Computed values

At the r2SCAN+rVV10 level, the reaction B-O + NH3 → B-NH2 + H-O of one molecule with one B-O bond in borosilicate glass with an atomic ratio B:Si = 4:15 (modeled as Si$_{30}$B$_{8}$O$_{72}$) (product of attack on B bonded to 3 O at one representative 1.36 Å bond, leaving O bonded to 1 B and 1 Si, 145° bond angle at that O) (remark: the glass is a bond-switching model) shows a distance of the departing oxygen atom from the attacked boron atom of 2.92 Å, a distance from the molecule-derived N to the attacked B site of 1.42 Å, a N(molecule)–H(transferred) distance of 1.70 Å and a leaving O–transferred H separation of 0.99 Å.